Calculated properties

r2SCAN+rVV10 gives SiH3(NMe2) adsorbed on bare cubic TaN(100), distorted (coverage 0.65 per nm², intact) (remark: the thin slab distorts; the surface is metastable, as it has a lower form) a minimum N-Ta distance between adsorbate N and surface Ta of 2.41 Å, a minimum H-Ta distance between adsorbate H and surface Ta of 1.98 Å, a minimum Si-N distance between adsorbate Si and surface N of 1.74 Å, a largest change in Si-H bond length on adsorption of 0.205 Å, a largest change in Si-N bond length on adsorption of 0.091 Å and a largest change in C-N bond length on adsorption of 0.032 Å.